Calculated properties

Calculations on an Au-for-Zr substitution (Au_Zr) in m-ZrO2 (charge 0, spin 1/2, about C1 symmetry, nucleus: Zr with 7 O at 2.08 to 2.18 Å, 2.08 Å from the atom with the most spin) with PBEsol on HSE06 geometries (remark: this charge is never the stable one; the isotropic part is numerically unsure by about 3 MHz; the isotropic part lacks core polarization) yield an isotropic ⁹¹Zr HFCC of 11.1 MHz.